Calculated properties

ruthenium dioxide (space group P42/mnm), rutile-type lattice, shear plane (110), shear direction [001], with relaxation of all other stresses
functional: r²SCAN
remark: run without spin, though a magnetic state lies lower at the highest stress
strain along the plane normal under 1.4% shear: 0.0 %
strain along the plane normal under 3.5% shear: 0.0 %
strain along the plane normal under 7% shear: 0.1 %
strain along the plane normal under 10.5% shear: 0.1 %
strain along the plane normal under 14% shear: 0.3 %
strain along the plane normal under 17.5% shear: 0.5 %

ruthenium monosilicide (space group Pm-3m), (100) equi-biaxial tensile straining with free Poisson relaxation perpendicular to the plane
functional: r²SCAN
remark: past the first instability in r2SCAN
εzz at εxx = εyy = 8%: -3.2 %
εzz at εxx = εyy = 10%: -3.9 %
εzz at εxx = εyy = 12%: -4.6 %
εzz at εxx = εyy = 14%: -5.7 %
εzz at εxx = εyy = 16%: -7.5 %

GeTe (space group R3m), polar rhombohedral structure, in biaxial tension in (11-20), equal strains in the plane, free along its normal
functional: r²SCAN
εzz at εxx = εyy = 0.8%: -0.3 %
εzz at εxx = εyy = 2%: -0.8 %
εzz at εxx = εyy = 4%: -1.6 %
εzz at εxx = εyy = 6%: -2.5 %

silicon carbide (space group F-43m), (001)[100] shear loading, all other σij = 0
functional: r²SCAN
remark: past the peak, where the crystal may have given way
strain along the plane normal under 36.8% shear: 13.9 %

NbSi2 (space group P6222), C40 structure, in shear on (0001) along [-12-10], other stresses relaxed
functional: r²SCAN
strain along the plane normal under 1.4% shear: 0.0 %
strain along the plane normal under 3.5% shear: 0.1 %
strain along the plane normal under 7% shear: 0.2 %
strain along the plane normal under 10.5% shear: 0.5 %
strain along the plane normal under 14% shear: 1.0 %
strain along the plane normal under 17.5% shear: 1.6 %

scandium trialuminide (space group Pm-3m), L1₂, sheared along [001] on (110), normal and other shear stresses relaxed
functional: r²SCAN
strain along the plane normal under 21% shear: 2.3 %

Mo3Al (space group Pm-3n), Cr3Si-type structure, in shear on (001) along [110], other stresses relaxed
functional: r²SCAN
strain along the plane normal under 1.4% shear: 0.0 %
strain along the plane normal under 3.5% shear: 0.0 %
strain along the plane normal under 7% shear: 0.2 %
strain along the plane normal under 10.5% shear: 0.4 %
strain along the plane normal under 14% shear: 0.6 %
strain along the plane normal under 17.5% shear: 1.0 %